Relaxed structures from a DFT study of these cases, among others:
- the reaction O(surface) + 2 HF(g) → 2 F(surface) + H2O(g) on initially bare α-quartz SiO2(0001), closed by siloxane bridges, after replacing 0.7 O per nm² by 2 F each
- the reaction O(surface) + F2(g) → 2 F(surface) + 1/2 O2(g) on initially bare α-quartz SiO2(0001), closed by siloxane bridges, after replacing 0.7 O per nm² by 2 F each
- the reaction O(surface) + 2 HF(g) → 2 F(surface) + H2O(g) on initially bare α-quartz SiO2(0001), closed by siloxane bridges, after replacing 1.4 O per nm² by 2 F each
- the reaction O(surface) + F2(g) → 2 F(surface) + 1/2 O2(g) on initially bare α-quartz SiO2(0001), closed by siloxane bridges, after replacing 1.4 O per nm² by 2 F each
- the removal of one surface atom as SiF4(g) on initially bare α-quartz SiO2(0001), closed by siloxane bridges, after replacing 1.4 O per nm² by 2 F each
- the reaction O(surface) + 2 HF(g) → 2 F(surface) + H2O(g) on initially bare α-quartz SiO2(0001), closed by siloxane bridges, after replacing 2.8 O per nm² by 2 F each
- the reaction O(surface) + F2(g) → 2 F(surface) + 1/2 O2(g) on initially bare α-quartz SiO2(0001), closed by siloxane bridges, after replacing 2.8 O per nm² by 2 F each
- the removal of one surface atom as SiF4(g) on initially bare α-quartz SiO2(0001), closed by siloxane bridges, after replacing 2.8 O per nm² by 2 F each

They can include metastable forms and reference structures, such as a clean host or a free molecule. Learned potentials proposed many of the starting structures, and made any amorphous part.

The surface at one coverage (F2H14O76Si35), relaxed in r2SCAN+rVV10 with the first 56 atoms held:
127
Lattice="12.8783 0 0 -6.4392 11.153 0 0 0 27" pbc="T T F"
O 4.898 0.035 2
H 0.004 0.703 2.009
O 0.299 1.628 2
H 8.283 2.296 2.009
O 8.578 3.221 2
H 3.683 3.89 2.009
O 3.978 4.815 2
H -0.916 5.483 2.009
O -0.621 6.408 2
H 7.363 7.076 2.009
O 7.658 8.001 2
H 2.764 8.669 2.009
O 3.058 9.595 2
H -1.836 10.263 2.009
H 6.634 0.006 2.192
H 2.035 1.599 2.192
H 10.314 3.192 2.192
H 5.714 4.786 2.192
H 1.115 6.379 2.192
H -3.484 7.972 2.192
H 4.794 9.565 2.192
O 7.541 0.274 2.441
O 2.942 1.867 2.441
O -1.658 3.46 2.441
O 6.621 5.053 2.441
O 2.022 6.647 2.441
O -2.578 8.24 2.441
O 5.701 9.833 2.441
Si 4.106 0.968 3.098
Si -0.493 2.562 3.098
Si 7.786 4.155 3.098
Si 3.187 5.748 3.098
Si -1.413 7.341 3.098
Si 6.866 8.935 3.098
Si 2.267 10.528 3.098
O 9.677 0.513 3.697
O 5.077 2.107 3.697
O 0.478 3.7 3.697
O 8.757 5.293 3.697
O 4.157 6.887 3.697
O -0.442 8.48 3.697
O -5.042 10.073 3.697
O -0.869 1.538 4.291
O 7.41 3.131 4.291
O 2.81 4.724 4.291
O -1.789 6.317 4.291
O 6.49 7.911 4.291
O 1.891 9.504 4.291
O -2.709 11.097 4.291
Si 10.744 0.739 4.89
Si 6.144 2.333 4.89
Si 1.545 3.926 4.89
Si -3.054 5.519 4.89
Si 5.225 7.113 4.89
Si 0.625 8.706 4.89
Si -3.974 10.299 4.89
O 10.202 4.058 5.442
O 1.035 7.246 5.424
O 6.52 0.87 5.452
O 1.932 2.469 5.453
O 5.623 5.659 5.45
O -3.525 8.853 5.461
O 4.757 10.472 5.512
O 10.1 1.568 6.109
O 0.925 4.76 6.125
O 4.602 7.958 6.11
O 0.02 9.522 6.137
O -4.567 11.128 6.136
O 5.597 3.181 6.152
O -3.607 6.338 6.163
Si -3.934 7.832 6.636
Si 1.847 1.479 6.717
Si 10.09 3.062 6.698
Si 5.558 4.689 6.729
Si 0.894 6.269 6.688
Si 4.646 9.438 6.744
Si -0.018 11.028 6.711
F 7.394 7.84 6.907
O 8.776 3.169 7.645
O -0.458 6.448 7.584
O -1.353 11.11 7.631
O 7.648 0.23 7.697
O 0.529 1.563 7.662
O 3.086 1.868 7.68
O -1.538 3.396 7.661
O 4.234 4.784 7.668
O 6.788 5.116 7.699
O 2.12 6.607 7.682
O 3.322 9.578 7.675
O 5.888 9.682 7.76
O -3.232 8.268 8.004
Si -0.517 6.253 9.209
Si 7.76 0.292 9.313
Si 0.482 1.43 9.29
Si 3.202 1.938 9.297
Si 8.718 3.035 9.273
Si -1.41 3.504 9.271
Si 4.152 4.651 9.293
Si 6.884 5.177 9.314
Si 2.231 6.701 9.296
Si 3.264 9.405 9.297
Si -1.44 10.924 9.251
Si 6.022 9.826 9.368
Si -2.614 8.23 9.491
O -0.396 4.696 9.611
O -1.485 9.365 9.624
O 8.736 1.493 9.725
O 4.229 3.097 9.715
O 3.277 7.846 9.698
O -5.863 11.036 9.721
O 3.695 0.501 9.825
O -0.862 2.102 9.843
O 7.389 3.733 9.824
O 2.788 5.29 9.84
O 7.907 6.305 9.819
O -1.908 6.812 9.761
O 6.287 0.464 9.933
O 1.744 2.213 9.92
O 10.011 3.767 9.905
O 5.416 5.429 9.935
O 0.755 6.993 9.882
O 1.919 10.06 9.863
O 4.545 10.129 9.951
O 6.535 8.486 10.07
O -3.757 8.461 10.602
Si 7.737 7.649 10.699
F 7.423 7.305 12.193

The surface at one coverage (F4H14O75Si35), relaxed in r2SCAN+rVV10 with the first 56 atoms held:
128
Lattice="12.8783 0 0 -6.4392 11.153 0 0 0 27" pbc="T T F"
O 4.898 0.035 2
H 0.004 0.703 2.009
O 0.299 1.628 2
H 8.283 2.296 2.009
O 8.578 3.221 2
H 3.683 3.89 2.009
O 3.978 4.815 2
H -0.916 5.483 2.009
O -0.621 6.408 2
H 7.363 7.076 2.009
O 7.658 8.001 2
H 2.764 8.669 2.009
O 3.058 9.595 2
H -1.836 10.263 2.009
H 6.634 0.006 2.192
H 2.035 1.599 2.192
H 10.314 3.192 2.192
H 5.714 4.786 2.192
H 1.115 6.379 2.192
H -3.484 7.972 2.192
H 4.794 9.565 2.192
O 7.541 0.274 2.441
O 2.942 1.867 2.441
O -1.658 3.46 2.441
O 6.621 5.053 2.441
O 2.022 6.647 2.441
O -2.578 8.24 2.441
O 5.701 9.833 2.441
Si 4.106 0.968 3.098
Si -0.493 2.562 3.098
Si 7.786 4.155 3.098
Si 3.187 5.748 3.098
Si -1.413 7.341 3.098
Si 6.866 8.935 3.098
Si 2.267 10.528 3.098
O 9.677 0.513 3.697
O 5.077 2.107 3.697
O 0.478 3.7 3.697
O 8.757 5.293 3.697
O 4.157 6.887 3.697
O -0.442 8.48 3.697
O -5.042 10.073 3.697
O -0.869 1.538 4.291
O 7.41 3.131 4.291
O 2.81 4.724 4.291
O -1.789 6.317 4.291
O 6.49 7.911 4.291
O 1.891 9.504 4.291
O -2.709 11.097 4.291
Si 10.744 0.739 4.89
Si 6.144 2.333 4.89
Si 1.545 3.926 4.89
Si -3.054 5.519 4.89
Si 5.225 7.113 4.89
Si 0.625 8.706 4.89
Si -3.974 10.299 4.89
O 10.188 4.053 5.441
O 5.609 5.652 5.44
O 1.008 7.239 5.417
O -3.517 8.845 5.42
O 6.567 0.876 5.455
O 1.989 2.506 5.524
O 4.767 10.468 5.491
O 10.094 1.557 6.114
O 5.581 3.172 6.149
O 0.879 4.758 6.102
O 4.584 7.956 6.107
O -4.601 11.132 6.115
O -3.601 6.347 6.164
O 0.062 9.512 6.168
Si -3.87 7.856 6.636
Si -0.281 11.008 6.631
Si 10.062 3.056 6.695
Si 5.534 4.684 6.719
Si 0.851 6.259 6.679
Si 4.599 9.444 6.724
Si 1.873 1.462 6.751
F -1.832 10.988 6.901
F 7.477 7.901 7.002
O 8.726 3.146 7.615
O -0.494 6.432 7.587
O 3.231 9.657 7.589
O 0.537 1.588 7.666
O -1.584 3.402 7.675
O 4.207 4.766 7.653
O 6.764 5.135 7.676
O 2.086 6.589 7.66
O 3.11 1.708 7.776
O 5.808 9.659 7.78
O -3.059 8.339 7.926
O 6.853 0.309 7.994
Si 8.624 2.992 9.238
Si -0.565 6.269 9.217
Si 3.149 9.464 9.213
Si 0.468 1.444 9.293
Si -1.475 3.493 9.287
Si 4.127 4.657 9.283
Si 6.854 5.214 9.29
Si 2.202 6.717 9.268
Si 3.222 1.896 9.384
Si 5.915 9.852 9.384
Si 7.451 0.271 9.489
Si -2.597 8.33 9.464
O 8.534 1.444 9.65
O 3.226 7.901 9.612
O 4.215 3.111 9.723
O -0.511 4.72 9.653
O -1.502 9.48 9.746
O 1.753 10.026 9.749
O -5.938 11.043 9.715
O -0.874 2.114 9.85
O 7.341 3.765 9.8
O 2.774 5.319 9.832
O 7.859 6.367 9.773
O -1.924 6.901 9.773
O 1.734 2.208 9.933
O 9.93 3.667 9.908
O 5.384 5.461 9.906
O 0.729 6.988 9.87
O 4.416 10.195 9.9
O 3.702 0.571 10.134
O 6.416 8.526 10.132
O -3.838 8.569 10.466
O 6.283 0.425 10.582
Si 7.689 7.713 10.653
Si -1.559 10.8 10.68
F 7.491 7.356 12.164
F -1.834 10.413 12.172

The surface at one coverage (F4H14O75Si35), relaxed in r2SCAN+rVV10 with the first 56 atoms held:
128
Lattice="12.8783 0 0 -6.4392 11.153 0 0 0 27" pbc="T T F"
O 4.898 0.035 2
H 0.004 0.703 2.009
O 0.299 1.628 2
H 8.283 2.296 2.009
O 8.578 3.221 2
H 3.683 3.89 2.009
O 3.978 4.815 2
H -0.916 5.483 2.009
O -0.621 6.408 2
H 7.363 7.076 2.009
O 7.658 8.001 2
H 2.764 8.669 2.009
O 3.058 9.595 2
H -1.836 10.263 2.009
H 6.634 0.006 2.192
H 2.035 1.599 2.192
H 10.314 3.192 2.192
H 5.714 4.786 2.192
H 1.115 6.379 2.192
H -3.484 7.972 2.192
H 4.794 9.565 2.192
O 7.541 0.274 2.441
O 2.942 1.867 2.441
O -1.658 3.46 2.441
O 6.621 5.053 2.441
O 2.022 6.647 2.441
O -2.578 8.24 2.441
O 5.701 9.833 2.441
Si 4.106 0.968 3.098
Si -0.493 2.562 3.098
Si 7.786 4.155 3.098
Si 3.187 5.748 3.098
Si -1.413 7.341 3.098
Si 6.866 8.935 3.098
Si 2.267 10.528 3.098
O 9.677 0.513 3.697
O 5.077 2.107 3.697
O 0.478 3.7 3.697
O 8.757 5.293 3.697
O 4.157 6.887 3.697
O -0.442 8.48 3.697
O -5.042 10.073 3.697
O -0.869 1.538 4.291
O 7.41 3.131 4.291
O 2.81 4.724 4.291
O -1.789 6.317 4.291
O 6.49 7.911 4.291
O 1.891 9.504 4.291
O -2.709 11.097 4.291
Si 10.744 0.739 4.89
Si 6.144 2.333 4.89
Si 1.545 3.926 4.89
Si -3.054 5.519 4.89
Si 5.225 7.113 4.89
Si 0.625 8.706 4.89
Si -3.974 10.299 4.89
O 6.529 0.865 5.424
O 1.023 7.243 5.422
O 1.985 2.477 5.459
O 10.25 4.088 5.498
O 5.609 5.654 5.454
O -3.534 8.849 5.452
O 4.745 10.466 5.499
O 10.075 1.578 6.088
O 0.918 4.753 6.126
O -3.657 6.337 6.139
O 4.621 7.967 6.121
O -0.012 9.521 6.128
O 5.588 3.168 6.157
O -4.539 11.113 6.161
Si 1.573 1.457 6.636
Si -3.981 7.827 6.614
Si 10.114 3.051 6.726
Si 5.527 4.68 6.731
Si 0.879 6.265 6.686
Si 4.649 9.453 6.748
Si -0.06 11.035 6.684
F 0.024 1.449 6.916
F 7.345 7.857 6.873
O 5.011 0.036 7.56
O 4.18 4.745 7.639
O -0.479 6.423 7.578
O 7.593 0.215 7.691
O 8.786 3.186 7.654
O -1.519 3.283 7.733
O 6.735 5.11 7.725
O 2.102 6.628 7.675
O 3.32 9.579 7.676
O 5.888 9.767 7.756
O 2.28 1.918 7.992
O -3.296 8.238 7.993
Si -0.542 6.245 9.206
Si -1.53 10.955 9.178
Si 7.691 0.29 9.306
Si 8.716 3.027 9.279
Si -1.383 3.453 9.335
Si 4.053 4.575 9.258
Si 6.817 5.137 9.344
Si 2.202 6.714 9.291
Si 3.231 9.419 9.299
Si 5.998 9.889 9.364
Si 2.886 1.877 9.486
Si -2.65 8.229 9.465
O -1.535 9.385 9.532
O 4.014 3.012 9.635
O -0.407 4.693 9.625
O 3.557 0.44 9.741
O 8.688 1.477 9.713
O -1.932 6.819 9.748
O 3.248 7.858 9.706
O 7.381 3.711 9.833
O 2.723 5.282 9.814
O -5.899 11.082 9.806
O 6.198 0.477 9.888
O 10.015 3.732 9.925
O 5.33 5.291 9.947
O 7.802 6.287 9.874
O 0.723 7.006 9.87
O 1.87 10.062 9.85
O -0.842 2.129 10.047
O 6.506 8.513 10.007
O 4.51 10.157 9.951
O 1.734 2.102 10.589
O -3.791 8.449 10.583
Si 0.353 1.28 10.675
Si 7.679 7.673 10.688
F 0.029 0.932 12.167
F 7.346 7.407 12.195

The surface at one coverage (F8H14O73Si35), relaxed in r2SCAN+rVV10 with the first 56 atoms held:
130
Lattice="12.8783 0 0 -6.4392 11.153 0 0 0 27" pbc="T T F"
O 4.898 0.035 2
H 0.004 0.703 2.009
O 0.299 1.628 2
H 8.283 2.296 2.009
O 8.578 3.221 2
H 3.683 3.89 2.009
O 3.978 4.815 2
H -0.916 5.483 2.009
O -0.621 6.408 2
H 7.363 7.076 2.009
O 7.658 8.001 2
H 2.764 8.669 2.009
O 3.058 9.595 2
H -1.836 10.263 2.009
H 6.634 0.006 2.192
H 2.035 1.599 2.192
H 10.314 3.192 2.192
H 5.714 4.786 2.192
H 1.115 6.379 2.192
H -3.484 7.972 2.192
H 4.794 9.565 2.192
O 7.541 0.274 2.441
O 2.942 1.867 2.441
O -1.658 3.46 2.441
O 6.621 5.053 2.441
O 2.022 6.647 2.441
O -2.578 8.24 2.441
O 5.701 9.833 2.441
Si 4.106 0.968 3.098
Si -0.493 2.562 3.098
Si 7.786 4.155 3.098
Si 3.187 5.748 3.098
Si -1.413 7.341 3.098
Si 6.866 8.935 3.098
Si 2.267 10.528 3.098
O 9.677 0.513 3.697
O 5.077 2.107 3.697
O 0.478 3.7 3.697
O 8.757 5.293 3.697
O 4.157 6.887 3.697
O -0.442 8.48 3.697
O -5.042 10.073 3.697
O -0.869 1.538 4.291
O 7.41 3.131 4.291
O 2.81 4.724 4.291
O -1.789 6.317 4.291
O 6.49 7.911 4.291
O 1.891 9.504 4.291
O -2.709 11.097 4.291
Si 10.744 0.739 4.89
Si 6.144 2.333 4.89
Si 1.545 3.926 4.89
Si -3.054 5.519 4.89
Si 5.225 7.113 4.89
Si 0.625 8.706 4.89
Si -3.974 10.299 4.89
O 6.665 0.89 5.394
O -3.522 8.853 5.448
O 10.278 4.104 5.52
O 5.586 5.652 5.473
O 1.151 7.31 5.479
O 4.706 10.447 5.471
O 1.891 2.519 5.582
O 0.797 4.848 6.046
O 10.169 1.59 6.133
O 9.118 6.318 6.078
O 4.626 7.951 6.132
O -0.024 9.533 6.105
O -4.604 11.126 6.1
O 5.586 3.152 6.156
Si -3.908 7.812 6.613
Si -0.034 11.048 6.624
Si 5.535 4.66 6.743
Si 0.739 6.333 6.701
Si 4.693 9.444 6.721
Si 1.85 1.431 6.776
Si 10.198 3.077 6.761
F 7.477 7.948 7.067
F 4.948 0.114 7.171
O -0.657 6.901 7.364
F 5.989 9.76 7.554
O 3.132 1.727 7.699
O 8.883 3.179 7.707
O -1.419 3.368 7.747
O 4.216 4.691 7.692
O 6.772 5.075 7.704
O 7.467 0.183 7.78
O 0.578 1.387 7.779
O 3.496 9.594 7.784
O 1.817 6.45 7.883
O -2.976 8.039 7.882
Si -1.521 7.739 8.481
O -0.972 9.193 8.989
Si 3.356 1.635 9.302
Si 8.782 3.006 9.329
Si 4.173 4.45 9.314
Si 6.89 5.206 9.316
Si 7.732 0.181 9.378
Si 0.565 1.199 9.4
Si -1.289 3.385 9.37
Si 2.184 6.502 9.448
Si 3.356 9.255 9.371
O 3.274 7.672 9.646
O 3.845 0.157 9.724
O 8.647 1.454 9.729
O 4.319 2.877 9.691
O 7.771 6.495 9.702
O -1.672 6.792 9.789
O 2.001 9.969 9.841
O -0.744 1.971 9.92
O 7.544 3.848 9.885
O -0.296 4.554 9.851
O 2.807 5.076 9.881
O -5.911 10.823 9.899
O 1.91 1.871 9.994
O 10.123 3.61 9.999
O 5.41 5.278 9.955
Si -1.339 10.364 10.072
O 6.338 0.24 10.168
O 4.563 9.859 10.222
O 0.894 6.801 10.374
F -3.76 8.585 10.441
Si -0.494 5.997 10.552
Si 7.964 7.603 10.848
Si 6.023 9.942 10.856
O 6.631 8.465 11.049
F -1.547 9.69 11.472
F -0.859 5.848 12.063
F 8.36 6.906 12.191
F 5.914 10.626 12.265

The surface at one coverage (F8H14O73Si35), relaxed in r2SCAN+rVV10 with the first 56 atoms held:
130
Lattice="12.8783 0 0 -6.4392 11.153 0 0 0 27" pbc="T T F"
O 4.898 0.035 2
H 0.004 0.703 2.009
O 0.299 1.628 2
H 8.283 2.296 2.009
O 8.578 3.221 2
H 3.683 3.89 2.009
O 3.978 4.815 2
H -0.916 5.483 2.009
O -0.621 6.408 2
H 7.363 7.076 2.009
O 7.658 8.001 2
H 2.764 8.669 2.009
O 3.058 9.595 2
H -1.836 10.263 2.009
H 6.634 0.006 2.192
H 2.035 1.599 2.192
H 10.314 3.192 2.192
H 5.714 4.786 2.192
H 1.115 6.379 2.192
H -3.484 7.972 2.192
H 4.794 9.565 2.192
O 7.541 0.274 2.441
O 2.942 1.867 2.441
O -1.658 3.46 2.441
O 6.621 5.053 2.441
O 2.022 6.647 2.441
O -2.578 8.24 2.441
O 5.701 9.833 2.441
Si 4.106 0.968 3.098
Si -0.493 2.562 3.098
Si 7.786 4.155 3.098
Si 3.187 5.748 3.098
Si -1.413 7.341 3.098
Si 6.866 8.935 3.098
Si 2.267 10.528 3.098
O 9.677 0.513 3.697
O 5.077 2.107 3.697
O 0.478 3.7 3.697
O 8.757 5.293 3.697
O 4.157 6.887 3.697
O -0.442 8.48 3.697
O -5.042 10.073 3.697
O -0.869 1.538 4.291
O 7.41 3.131 4.291
O 2.81 4.724 4.291
O -1.789 6.317 4.291
O 6.49 7.911 4.291
O 1.891 9.504 4.291
O -2.709 11.097 4.291
Si 10.744 0.739 4.89
Si 6.144 2.333 4.89
Si 1.545 3.926 4.89
Si -3.054 5.519 4.89
Si 5.225 7.113 4.89
Si 0.625 8.706 4.89
Si -3.974 10.299 4.89
O 10.239 4.07 5.446
O 5.754 5.688 5.398
O 6.611 0.911 5.454
O 1.962 2.506 5.527
O -3.445 8.881 5.462
O 4.799 10.48 5.524
O 1.148 7.339 5.592
O 10.071 1.541 6.095
O 5.472 3.21 6.103
O 0.856 4.805 6.07
O 9.15 6.349 6.089
O 4.508 7.941 6.082
O -0.1 9.547 6.064
O -4.607 11.12 6.123
Si -3.829 7.854 6.65
Si -0.152 11.036 6.644
Si 1.723 1.452 6.733
Si 10.073 3.037 6.667
Si 5.637 4.721 6.672
Si 0.729 6.265 6.746
Si 4.448 9.432 6.71
O 7.546 8.131 7.133
F 4.837 0.112 7.21
O -0.793 6.579 7.215
O 2.974 9.738 7.315
O 0.242 1.508 7.404
O 8.719 3.086 7.505
O 6.959 4.88 7.575
O -1.598 3.35 7.673
O 4.507 5.298 7.69
O 7.341 0.148 7.817
O 2.815 1.783 7.867
O -2.843 8.025 7.921
O 5.494 9.494 7.946
O 1.631 6.367 8.086
Si -0.437 2.554 8.426
Si 6.689 8.519 8.444
Si 2.222 10.627 8.436
Si 7.965 4.063 8.519
Si -1.466 7.38 8.457
F 9.624 0.604 8.944
O 0.659 3.647 8.891
O -0.52 8.593 8.975
Si 4.928 6.042 9.107
O 6.127 7.132 9.063
O 8.932 5.14 9.211
Si 3.319 1.548 9.379
O 4.798 2.18 9.533
O -5.267 9.338 9.482
O 7.204 3.166 9.623
Si 2.135 6.401 9.626
O 3.661 6.912 9.594
O -1.691 6.341 9.682
O 1.761 9.757 9.701
O -3.231 11.121 9.709
O -0.992 1.892 9.805
O 5.253 4.824 10.129
Si 0.56 8.791 10.166
Si 5.728 3.282 10.269
Si 1.387 3.611 10.35
Si -2.82 5.392 10.333
O 2.37 2.34 10.427
O 2.185 4.991 10.411
Si -4.087 9.939 10.389
O 1.205 7.364 10.523
F -3.08 8.791 10.754
O -2.239 3.991 10.853
Si -1.19 2.807 11.143
F -0.135 9.397 11.429
O 0.255 3.455 11.499
F -3.481 6.113 11.558
F -4.731 10.471 11.715
F 5.792 2.939 11.795
F 11.166 1.92 12.313

The surface at one coverage (F8H14O73Si35), relaxed in r2SCAN+rVV10 with the first 56 atoms held:
130
Lattice="12.8783 0 0 -6.4392 11.153 0 0 0 27" pbc="T T F"
O 4.898 0.035 2
H 0.004 0.703 2.009
O 0.299 1.628 2
H 8.283 2.296 2.009
O 8.578 3.221 2
H 3.683 3.89 2.009
O 3.978 4.815 2
H -0.916 5.483 2.009
O -0.621 6.408 2
H 7.363 7.076 2.009
O 7.658 8.001 2
H 2.764 8.669 2.009
O 3.058 9.595 2
H -1.836 10.263 2.009
H 6.634 0.006 2.192
H 2.035 1.599 2.192
H 10.314 3.192 2.192
H 5.714 4.786 2.192
H 1.115 6.379 2.192
H -3.484 7.972 2.192
H 4.794 9.565 2.192
O 7.541 0.274 2.441
O 2.942 1.867 2.441
O -1.658 3.46 2.441
O 6.621 5.053 2.441
O 2.022 6.647 2.441
O -2.578 8.24 2.441
O 5.701 9.833 2.441
Si 4.106 0.968 3.098
Si -0.493 2.562 3.098
Si 7.786 4.155 3.098
Si 3.187 5.748 3.098
Si -1.413 7.341 3.098
Si 6.866 8.935 3.098
Si 2.267 10.528 3.098
O 9.677 0.513 3.697
O 5.077 2.107 3.697
O 0.478 3.7 3.697
O 8.757 5.293 3.697
O 4.157 6.887 3.697
O -0.442 8.48 3.697
O -5.042 10.073 3.697
O -0.869 1.538 4.291
O 7.41 3.131 4.291
O 2.81 4.724 4.291
O -1.789 6.317 4.291
O 6.49 7.911 4.291
O 1.891 9.504 4.291
O -2.709 11.097 4.291
Si 10.744 0.739 4.89
Si 6.144 2.333 4.89
Si 1.545 3.926 4.89
Si -3.054 5.519 4.89
Si 5.225 7.113 4.89
Si 0.625 8.706 4.89
Si -3.974 10.299 4.89
O 6.586 0.877 5.436
O 5.603 5.646 5.432
O 1.078 7.261 5.447
O 2.009 2.498 5.489
O 10.239 4.089 5.503
O -3.478 8.878 5.472
O 4.724 10.453 5.484
O 10.135 1.586 6.121
O 5.547 3.16 6.144
O 0.893 4.747 6.119
O 9.172 6.359 6.1
O 4.618 7.949 6.132
O -0.025 9.519 6.13
O -4.658 11.105 6.095
Si 1.617 1.443 6.646
Si 0.612 6.248 6.608
Si -0.298 11.027 6.614
Si 10.12 3.072 6.749
Si 5.476 4.676 6.707
Si -3.793 7.851 6.67
Si 4.585 9.448 6.737
F 4.597 0.007 6.929
F -0.935 6.372 6.902
F 0.099 1.572 7.047
F 7.606 8.014 7.19
O 8.763 3.148 7.642
O 4.102 4.783 7.584
O 3.203 9.581 7.596
O 6.677 5.097 7.707
O -1.547 3.409 7.777
O 5.786 9.755 7.782
O 2.49 1.706 7.949
O -2.817 8.147 7.906
O 6.899 0.277 7.953
O 1.347 6.643 7.96
Si 3.977 4.584 9.207
Si 3.064 9.358 9.213
Si 8.619 2.959 9.259
Si 6.747 5.116 9.326
Si -1.463 3.439 9.393
Si 5.861 9.821 9.398
Si 7.432 0.248 9.471
Si 2.947 1.814 9.485
Si 1.915 6.637 9.462
Si -2.516 8.204 9.483
O 8.537 1.4 9.649
O 4.004 3.021 9.599
O 3.034 7.787 9.58
O 2.609 5.214 9.747
O 7.285 3.669 9.791
O -1.467 9.389 9.804
O 1.693 9.983 9.752
O -0.497 4.622 9.899
O 5.25 5.31 9.901
O 7.759 6.241 9.857
O 4.344 10.047 9.927
O -6.02 10.986 9.885
O 3.623 0.449 9.97
O -0.933 2.039 9.965
O 9.911 3.634 9.959
O -1.897 6.808 9.972
O 6.375 8.432 10.016
O -3.873 8.5 10.309
O 1.663 2.092 10.424
O 6.213 0.437 10.506
O 0.712 6.855 10.513
Si 0.298 1.263 10.623
Si 7.655 7.671 10.595
Si -1.611 10.779 10.618
Si -0.671 6.037 10.655
F 7.492 7.466 12.14
F -1.917 10.497 12.13
F 0.043 1.054 12.156
F -0.975 5.813 12.175

The surface at one coverage (F10H14O72Si35), relaxed in r2SCAN+rVV10 with the first 56 atoms held:
131
Lattice="12.8783 0 0 -6.4392 11.153 0 0 0 27" pbc="T T F"
O 4.898 0.035 2
H 0.004 0.703 2.009
O 0.299 1.628 2
H 8.283 2.296 2.009
O 8.578 3.221 2
H 3.683 3.89 2.009
O 3.978 4.815 2
H -0.916 5.483 2.009
O -0.621 6.408 2
H 7.363 7.076 2.009
O 7.658 8.001 2
H 2.764 8.669 2.009
O 3.058 9.595 2
H -1.836 10.263 2.009
H 6.634 0.006 2.192
H 2.035 1.599 2.192
H 10.314 3.192 2.192
H 5.714 4.786 2.192
H 1.115 6.379 2.192
H -3.484 7.972 2.192
H 4.794 9.565 2.192
O 7.541 0.274 2.441
O 2.942 1.867 2.441
O -1.658 3.46 2.441
O 6.621 5.053 2.441
O 2.022 6.647 2.441
O -2.578 8.24 2.441
O 5.701 9.833 2.441
Si 4.106 0.968 3.098
Si -0.493 2.562 3.098
Si 7.786 4.155 3.098
Si 3.187 5.748 3.098
Si -1.413 7.341 3.098
Si 6.866 8.935 3.098
Si 2.267 10.528 3.098
O 9.677 0.513 3.697
O 5.077 2.107 3.697
O 0.478 3.7 3.697
O 8.757 5.293 3.697
O 4.157 6.887 3.697
O -0.442 8.48 3.697
O -5.042 10.073 3.697
O -0.869 1.538 4.291
O 7.41 3.131 4.291
O 2.81 4.724 4.291
O -1.789 6.317 4.291
O 6.49 7.911 4.291
O 1.891 9.504 4.291
O -2.709 11.097 4.291
Si 10.744 0.739 4.89
Si 6.144 2.333 4.89
Si 1.545 3.926 4.89
Si -3.054 5.519 4.89
Si 5.225 7.113 4.89
Si 0.625 8.706 4.89
Si -3.974 10.299 4.89
O 10.283 4.069 5.399
O 5.648 5.672 5.442
O 1.097 7.272 5.447
O 6.631 0.911 5.468
O 2.075 2.523 5.487
O -3.462 8.899 5.545
O 4.845 10.521 5.57
O 1.828 0.003 6.107
O 9.989 1.555 6.059
O 5.425 3.149 6.087
O 0.855 4.746 6.092
O 9.162 6.337 6.103
O 4.531 7.996 6.087
O -0.032 9.527 6.113
Si 9.953 3.061 6.606
Si 5.329 4.655 6.648
Si 1.782 1.499 6.703
Si 0.775 6.252 6.656
Si -3.748 7.825 6.732
Si -0.093 11.035 6.671
Si 4.541 9.475 6.782
F 4.891 0.094 7.237
O 0.29 1.728 7.284
O 8.502 3.303 7.261
O 3.885 4.901 7.328
O -0.691 6.46 7.269
O 7.656 8.046 7.327
O 3.153 9.927 7.492
O -1.779 3.296 7.704
O 6.48 4.925 7.74
O 1.87 6.519 7.812
O 7.382 0.14 7.859
O 2.839 1.767 7.892
O -2.688 7.916 7.956
O 5.638 9.498 7.974
Si -0.495 2.599 8.379
Si 7.724 4.143 8.394
Si 3.131 5.778 8.472
Si -1.413 7.117 8.561
Si 6.911 8.715 8.589
Si 2.264 10.725 8.593
O 0.391 3.799 8.992
O 8.689 5.239 9.074
O 4.133 6.87 9.096
O -0.414 8.187 9.244
O 9.419 0.858 9.279
O -5 9.794 9.307
Si 3.301 1.72 9.44
O 7.153 3.156 9.546
O 11.884 1.627 9.576
O 4.63 2.616 9.617
O -1.778 5.923 9.606
O 2.657 4.842 9.695
O 6.537 7.557 9.664
O 1.788 9.657 9.707
O 3.499 0.193 9.924
Si 9.89 4.982 10.127
Si 10.394 1.775 10.196
Si 1.496 3.841 10.168
Si 5.306 6.655 10.191
O 10.093 3.374 10.256
Si 0.709 8.632 10.305
O 2.13 2.37 10.364
Si 5.785 3.464 10.357
O 5.576 5.071 10.393
Si -3.882 10.132 10.41
F -2.98 8.874 10.676
F 1.472 7.352 10.806
F 0.842 4.319 11.504
F 0.009 9.3 11.535
F 9.478 5.487 11.553
F 4.859 7.221 11.582
F 10.352 1.219 11.655
F 5.922 2.954 11.831
F -4.584 10.505 11.758
